rev-vdW-DF2 run on CHCCHCHC(a) → CCHCHC(a) + CH(a) on the cobalt (0001) surface (remark: not checked against measurements) finished: ΔrE for separately adsorbed species = 0.38 eV
optB88-vdW//rev-vdW-DF2 run on decomposition step of surface-bound cyclic CH(CH2CH3)CH2CH2CH2CH2 to cyclic C(CH2CH3)CH2CH2CH2CH2 plus adsorbed H on Ir(211) (remark: not checked against measurements) finished: ΔrE for separately adsorbed species = -0.51 eV